{"compound": "Cs2LiTlCl6", "space_group": "Fm-3m", "method": "r²SCAN+rVV10", "NN Li–Cl separation [Å]": 2.57, "NN Tl–Cl separation [Å]": 2.59, "NN Cs–Cl separation [Å]": 3.65}
{"compound": "Y2RuIrGa4", "space_group": "Amm2", "method": "r2SCAN", "number of 4s electrons per gallium atom in filled states": 1.1, "normalized first moment of the occupied Ga 4s projected density of states about E_F [eV]": -6.79, "number of 4p electrons per gallium atom in filled states": 2.2, "normalized first moment of the occupied Ga 4p projected density of states about E_F [eV]": -3.04}
{"compound": "Sr2CoRuO6", "space_group": "C2/m", "method": "r²SCAN+U", "effective electron mass along c* [m₀]": 0.85, "electron mass parallel to the b-axis [m₀]": 4.2, "conduction-band effective mass along a [m₀]": 24}
{"compound": "YTiIrO6", "space_group": "C2/c", "method": "HSE06", "computed minimum vertical gap between the valence and conduction bands [eV]": 1.71}